silver tantalate (No. 167), V_Ta⁰, cell size N_atoms = 40 by r2SCAN → net spin moment of the cell 1 μB, largest spin moment on one atom 0.365 μB
Cu2MnGeS4 (I-42m), Hg substituting for Cu, 1 in 8 by r2SCAN → net spin moment of the cell 19.02 μB, largest spin moment on one atom 4.234 μB
BaMgAsH (No. 129), H_i⁰, cell size N_atoms = 32 by TASK → net spin moment of the cell 1 μB, largest spin moment on one atom 0.196 μB
YScIn2N4 (No. 10), V_In⁰ (site 1 of 2), cell size N_atoms = 32 by PBEsol (remark: doubtful: the moment doesn't fit the electron count, so bands are partly filled on this k-mesh) → net spin moment of the cell 2.353 μB, largest spin moment on one atom 0.303 μB
Sn2Ge3SiN8 (No. 160), V_Sn⁰ (6-fold site), cell size N_atoms = 28 by PBEsol → net spin moment of the cell 4 μB, largest spin moment on one atom 0.484 μB
Cs2PdH2 (No. 58), V_H⁰, cell size N_atoms = 30 by PBEsol → net spin moment of the cell 1 μB
kyanite (Al2SiO5), Mn_Al (site 4 of 4), 1-in-8 replacement by optB88-vdW → net spin moment of the cell 4 μB, largest spin moment on one atom 3.521 μB
tetragonal scheelite BVO (No. 88), Cr_V, 1-in-4 replacement by r²SCAN0 → net spin moment of the cell 1 μB, largest spin moment on one atom 0.874 μB
lanthanum sesquisulfide (No. 12), Bi_S (site 2 of 2), doped with 5.56% bismuth by r2SCAN → net spin moment of the cell 1 μB, largest spin moment on one atom 0.527 μB
titanium(IV) sulfide (No. 87), V_S⁰ (site 1 of 2), cell size N_atoms = 36 by PBEsol (remark: doubtful: the moment doesn't fit the electron count, so bands are partly filled on this k-mesh) → net spin moment of the cell 0.994 μB, largest spin moment on one atom 0.254 μB
TiC2O6 (No. 14), B_C, doped with 25% boron by EV93 → net spin moment of the cell 1 μB, largest spin moment on one atom 0.371 μB
Na3MgHP2O8 (P-1), Si substituting for P, 1 in 6 by BEEF-vdW → net spin moment of the cell 1 μB, largest spin moment on one atom 0.452 μB
HgZn4S2Te3 (No. 160), V_S⁰ (site 1 of 2), cell size N_atoms = 40 by LDA → net spin moment of the cell 0.000 μB, largest spin moment on one atom 0.000 μB
stannite-type Cu2CdSiTe4, Ta_Cd, doped with 20% tantalum by rev-vdW-DF2 (remark: doubtful) → net spin moment of the cell 0.498 μB, largest spin moment on one atom 0.313 μB
Ta2Nb4VN7 (No. 187), Hf_Ta, doped with 16.7% hafnium by r²SCANh (remark: doubtful) → net spin moment of the cell 0.111 μB, largest spin moment on one atom 0.033 μB
lanthanum orthophosphate (No. 14), N_O (site 2 of 4), 1-in-16 replacement by PBEsol+D3 → net spin moment of the cell 1 μB, largest spin moment on one atom 0.770 μB